Simulation summary

Formula & Space group & System & Method & Remark & Result \\
\hline
aqueous cleavage of the Si-N bond of Si(NH2)3-NHSiH3 (a cluster model of silicon nitride) by acetic acid & - & associative attack at 1 molar etchant, with 3 more water molecules included explicitly & ωB97M-V/SMD//B3LYP-D4 & this method missed its lab check & G_rel of the 3rd intermediate (adduct, T = 25 °C, zero at isolated reactants) -15.4 kJ mol⁻¹; G(INT4, adduct) − G(separated reactants) at 25 °C 30.4 kJ mol⁻¹; Gibbs free energy of the fifth intermediate (adduct) relative to the separated reactants at 25 °C 14.4 kJ mol⁻¹; Gibbs energy ΔG of transition state 6 (silicon–nitrogen bond cleavage) at 25 °C referenced to the reactants at infinite separation 24.1 kJ mol⁻¹; Gibbs free energy of the product complex relative to the separated reactants at 25 °C -44.8 kJ mol⁻¹ \\
α-germanium(II) telluride & R3m & Re on the Ge site & r²SCAN+rVV10 with HSE06 band edges & spin-orbit coupling matters here, and is left out; less sure for a partly filled d or f shell; a charge may not be stable; this method missed its lab check & ε(2+/1+) − Ev 0.24 eV; Ec − ε(2+/1+) 0.48 eV; ε(1+/0) − Ev 0.32 eV; Ec − ε(1+/0) 0.40 eV; ε(0/1-) − Ev 0.49 eV; Ec − ε(0/1-) 0.23 eV \\
α-tin(II) oxide & - & Cu interstitial & DD-RSH-CAM & - & shortest Cu–Sn separation, defect charge +1 2.47 Å \\
adsorbed cyclic CH₂CH₂CH₂CH₂CHCH on the TiN(100) surface exposing both N and Ti & - & - & detailed balance with unit sticking on optB88-vdW//rev-vdW-DF2 & the same calculation in rev-vdW-DF2 missed its lab check on binding energies & lg(k_des/s⁻¹) at T = 200 °C 8.4; lg(k_des/s⁻¹) at T = 300 °C 9.7; lg(k_des/s⁻¹) at T = 400 °C 10.6 \\
polar orthorhombic (Pca21) HfO2 with Ti on 6.25% of the cation sites & - & clamped to the polar phase's (111) plane at +1% biaxial strain, in its own lowest orientation, one quasi-random Hf30Ti2O64 cell & r²SCAN+rVV10 & - & Q_Bader(Ti), mean 2.36 e; Q_Bader(Hf), mean 2.73 e; Q_Bader(O), mean -1.35 e \\
Cl-atom loss on electron ionization of gaseous NbCl₄(NCO) (products: NbCl₃(NCO)⁺ + Cl + 2 e⁻) & - & - & PBE0-D3(BJ)//ωB97X-D3(BJ) & not checked against measurements & thermochemical onset at 0 K 10.54 eV \\
gallium-doped wurtzite AlN (83.3% of cation sites) & - & zero stress, single Ga₄₀Al₈N₄₈ SQS, monodomain state & r²SCAN & the same calculation in r2SCAN+rVV10 missed its lab check & piezoelectric charge constant d33 2.7 pm/V; piezoelectric charge constant d31 -1.4 pm/V; piezoelectric charge constant d15 -3.0 pm/V; clamped-film piezoelectric coefficient d33,f along c 2.02 pm/V \\
low-density amorphous InGaZnO₄ (5.24 g/cm³) & - & Ga atom (bonded to 5 O; 2.17 Å from the defect) at an O vacancy (charge 0; the missing O was bonded to 2 In and 1 Ga; nearest metals In at 1.7 Å, In at 1.8 Å, Ga at 2.2 Å, Ga at 2.9 Å and In at 3.4 Å) & r²SCAN & not checked against measurements; a learned potential made the glass; with the core hole its sign may differ & initial-state gallium 1s core-electron binding energy minus its mean value in the film without defects 0.23 eV; Ga 1s binding energy shift without final-state effects, relative to the same atom in the absence of the defect -0.36 eV \\
rock-salt MgO with 5 Be for Mg in 16 formula units & - & lowest arrangement found, stress-free & r²SCAN+rVV10 & not checked against measurements; the rock-salt cell is probably only metastable & E − [0.687 E(rs-MgO) + 0.313 E(wz-BeO)] 320.5 meV per formula unit \\
gas-phase ion-pair formation e⁻ + AlCl(OiPr) → AlCl⁻ + OiPr⁺ (rearranged) + e⁻ & - & - & r²SCAN-D4//ωB97X-D3(BJ) & not checked against measurements & thermochemical onset at 0 K 8.37 eV \\
β-Si₃N₄(0001) terminated with 6.0 NH₂ and 6.0 NH groups per nm² & - & reaction N-MoF5* + NH3 + NH3 → N-MoF4(NH2)* + NH3·HF (co-reactant's ligand exchange; following N-H* + MoF6 → N-MoF5* + HF; the grafted Mo is bonded to one N of the surface; one surface proton has also moved), 1.50 nm² supercell & RPBE//r²SCAN+rVV10 & r2SCAN+rVV10 missed its lab check on barriers; the relay never takes the proton & activation barrier relative to the adsorbed state 0.81 eV; ETS relative to separated reactants 0.69 eV; reverse reaction barrier measured from an intermediate 0.31 eV \\
the gas-phase reaction InH2Ph → InH2 + Ph & - & - & r²SCAN-D4//PBE0-D3(BJ) & not checked against measurements & enthalpy of bond dissociation at 298 K 283.0 kJ mol⁻¹ \\
α-cristobalite SiO₂(101) slab with single (Q3) silanols at a coverage of 4.9 nm⁻² & - & O atom (in a molecule with no bond to the surface; bonded to C and Hf; accepting an H bond from O) of intact adsorbed Hf(MeCp)2Me(OMe), surface coverage 0.61 nm⁻² & PBEsol ΔSCF on r²SCAN+rVV10 geometries & not checked against measurements & core-level O 1s binding-energy shift (relative to O bonded to C and Hf in gaseous Hf(MeCp)2Me(OMe)) 0.35 eV \\
reaction MoH2(EtCp)2(g) + 4 CH3CH2OH(g) → Mo(s) + 4 CH3CHO(g) + 7 C2H4(g) & - & - & r²SCAN+rVV10//rev-vdW-DF2 & this method missed its lab check, putting depositions too far uphill & electronic contribution to the reaction energy 6.73 eV; reaction free energy at 200 °C with each gas at 1 bar 1.13 eV; reaction free energy at 300 °C with each gas at 1 bar 0.10 eV; reaction free energy at 400 °C with each gas at 1 bar -0.93 eV \\
electron-induced loss of a singly charged fluorine cation from gas-phase RuF₂(CO)₂ leaving neutral RuF(CO)₂ and 2 free electrons & - & - & ωB97M-V//ωB97X-D3(BJ) & not checked against measurements; a ground state's spin is unsure & thermochemical onset at 0 K 20.74 eV \\
CHC(CF₃)O(a) → CC(CF₃)O(a) + H(a) on the Ru(0001) facet & - & - & rev-vdW-DF2 & this method missed its lab check & activation energy from the adsorbed reactant 0.46 eV \\
zinc blende boron monophosphide & F4̄3m & Y on the B site, charge q = 0, with off-site relaxation of Y, n_def = 1×10²⁰ cm⁻³ & PBEsol (partly with r²SCAN force constants) + T-matrix and Boltzmann transport & the same calculation in r2SCAN missed its lab check; may not be converged in the phonon mesh; from a small supercell, whose images affect the defect strongly & LTC at 300 K with the defect modelled solely by its mass difference ΔM 156 W/mK; LTC at 300 K with the defect modelled solely by changes in interatomic force constants 147 W/mK \\
gas-phase dissociative ionization e⁻ + In(CH2Ph)Cl2 → In(CH2Ph)Cl⁺ + Cl + 2 e⁻ & - & - & PBE0-D3(BJ)//ωB97X-D3(BJ) & not checked against measurements & thermochemical onset at 0 K 10.48 eV \\
isolated Ga⁰–Hf⁰ atom pair & - & lowest state found, a positive value means Hf is the positive end of the dipole & scalar-relativistic r²SCAN & - & dipole moment with the atoms 0.35 Å apart 0.11 D; dipole moment with the atoms 0.4 Å apart 2.16 D; dipole moment with the atoms 0.45 Å apart 2.24 D; dipole moment with the atoms 0.5 Å apart 2.44 D; dipole moment with the atoms 0.6 Å apart 3.10 D; dipole moment with the atoms 0.7 Å apart 4.06 D \\
amorphous multicomponent oxide with In, Ga and Zn cations in a mole ratio of 1:2:1 & - & Ga atom (bonded to 4 O; 3.06 Å from the defect) (the lower in coupling of 2 such) at interstitial H (charge +1; as a hydroxyl; nearest metals Ga at 2.4 Å, Ga at 2.4 Å, Zn at 2.4 Å, Ga at 2.7 Å and Zn at 2.8 Å) & LAK on r²SCAN geometries & such values missed their lab check; a learned potential made the glass & ⁷¹Ga quadrupolar coupling constant C_Q 11.7 MHz \\
electron-impact fragmentation of SnBrI gas into the cation SnI⁺ and the atomic anion Br⁻ & - & - & r²SCAN-D4//ωB97X-D3(BJ) & not checked against measurements & thermochemical onset at 0 K 7.08 eV \\
otherwise clean GaAs(111)B-2×2 & - & reaction CH3* → CH3(g) (desorption of a radical) at a surface As adatom, with a bare neighbouring As atom, 1.66 nm² surface cell & rev-vdW-DF2//r²SCAN+rVV10 & not checked against measurements & energy change on desorption 0.94 eV \\
amorphous In-Ga-Zn oxide (In:Ga:Zn = 2:1:1) & - & O atom (bonded to 2 In, 1 Ga and 1 Zn; 3.01 Å from the defect) at an O vacancy holding one H (charge -1; as H on metal; the missing O was bonded to 1 Ga and 2 Zn; nearest metals Zn at 1.6 Å, Ga at 1.6 Å, Zn at 2.2 Å, Zn at 2.6 Å and In at 3.3 Å) & r²SCAN & not checked against measurements; a learned potential made the glass; the structure isn't a minimum in HSE06; it may ionize in a larger cell; metals trap two of the electrons, and in HSE06 such forms are almost never as stable as charge +1; without the cell's charged background, about 0.2 eV higher per unit of positive charge; with the core hole its sign may differ & initial-state oxygen 1s core-electron binding energy minus its mean value in the film without defects -0.10 eV; O 1s binding energy shift without final-state effects, relative to the same atom in the absence of the defect -0.01 eV \\
V_GaH_2 near the interface of amorphous Al₂O₃ on amorphous InGa₃Zn₂O₈ & - & 2.2 Å into the a-InGa₃Zn₂O₈ from interface 1 & r²SCAN & one site in one model; shallow levels aren't counted; includes a wider rearrangement of the stack & stable charge state at the VBM of amorphous InGa₃Zn₂O₈ 2 e; thermodynamically stable charge state for EF at the a-InGa₃Zn₂O₈ CBM -1 e \\
non-polar Pbcn phase of Hf₀.₅Zr₀.₅O₂ with 3.12% of the cations replaced by Ce & - & zero pressure, one Zr₁₆Hf₁₅CeO₆₄ SQS & HSE06 on r²SCAN+rVV10 geometries & not checked against measurements & ΔE relative to the polar Pca2_1 phase 21.3 meV per formula unit \\
the reaction Ir(acac)* + H* → Ir* + Hacac* on Ir(111) & - & Hacac: acetylacetone (enol), acac: acetylacetonate & harmonic transition-state theory on optB88-vdW//rev-vdW-DF2 & the same calculation in rev-vdW-DF2 missed its lab check on barriers; only an estimate, as no saddle converged & log₁₀(k1/s⁻¹), forward step, per site with θ = 1 for each adsorbed reactant, T = 200 °C -1.9; log₁₀(k1/s⁻¹), forward step, per site with θ = 1 for each adsorbed reactant, T = 300 °C 0.9; log₁₀(k1/s⁻¹), forward step, per site with θ = 1 for each adsorbed reactant, T = 400 °C 2.8; log10 of the backward rate constant in site⁻¹ s⁻¹ at 300 °C and unit coverages 7.9 \\
Ca-doped rocksalt ZnO with 50% of the cation sites substituted & - & zero pressure, one Zn₂₄Ca₂₄O₄₈ SQS & HSE06 on r²SCAN+rVV10 geometries & this method missed its lab check & theoretical Eg (counting any defect levels) 3.79 eV \\
wurtzite AlN & P63mc & Pd on Al's site & r²SCAN with HSE06 band edges & less sure for a partly filled d or f shell; an unsure finite-size correction; the host's gap may be too narrow & ε(2-/3-) − Ev 4.44 eV; Ec − ε(2-/3-) 1.16 eV \\
In-Zn-O in the amorphous phase (In:Zn at. ratio 2:1) & - & In atom (bonded to 5 O; to 6 O without the defect; 3.93 Å from the defect) at an O vacancy holding two H (charge 0; as two H on metals; the missing O was bonded to 4 In; nearest metals In at 2.1 Å, In at 2.2 Å, In at 2.7 Å, In at 3.0 Å and In at 3.5 Å) & r²SCAN & such values missed their lab check, which had only other elements; a learned potential made the glass; the structure isn't a minimum in HSE06 & quadrupole coupling constant C_Q of ¹¹⁵In 191 MHz; asymmetry parameter of the nuclear quadrupole interaction 0.78 \\
SiBr₂I₂* → SiBrI₂* + Br* on the Si-terminated tetragonal MoSi₂(112) surface & - & - & harmonic transition-state theory on optB88-vdW//rev-vdW-DF2 & the same calculation in rev-vdW-DF2 missed its lab check on barriers; the barrier may be far too high, as the path may not begin at the reactant's lowest pose; the saddle is mainly another motion than the bond's breaking & log10 of the backward rate constant in site⁻¹ s⁻¹ at 300 °C and unit coverages -3.4; log10 of the reactive uptake coefficient per gas-surface collision at T = 300 °C -0.1 \\
anatase TiO2 with 1 La for Ti and 1 interstitial H in 8 formula units & - & lowest arrangement found, stress-free, space group P1, the ideal anatase cell's axes a ≤ b & GGA-PBEsol & the same calculation in r2SCAN+rVV10 missed its lab check; the cell is polar, so this may be a frozen ferroelectric's response & soft TO mode frequency for E ∥ a 83 1/cm; polar soft-mode frequency ωSM along b 135 1/cm; frequency of the c-polarised soft phonon 248 1/cm; fraction of the a-axis ionic permittivity due to the soft mode 0.51; soft-mode dielectric strength normalised to the sum over all polar phonons (E ∥ b) 0.14; soft-mode share of the c-axis lattice permittivity 0.21 \\
loss of one I atom from adsorbed SiCl₂I to the surface, forming SiCl₂* and I*, on Si-terminated Mo₃Si(110) & - & - & RPBE//rev-vdW-DF2 & not checked against measurements & ΔE_rxn (species adsorbed separately) -0.05 eV \\